First-principles data

Q: What does r²SCAN+D3(BJ) give for Hf12As2S19Se3 (R3) (middle dopant–dopant configuration)?
A: The pair interaction energy E_int (negative values indicate attraction) is -0.112 eV.